Simulation summary

| formula | space group | theory | result |
|---|---|---|---|
| YGa<sub>3</sub>O<sub>6</sub> | R3, no. 146 | PBE0@PBE | computed band gap E<sub>g</sub> 4.97 eV |
| BaNiSe<sub>2</sub> | R-3m, no. 166 | DFT-PBE | maximum site-projected spin moment 1.205 μB |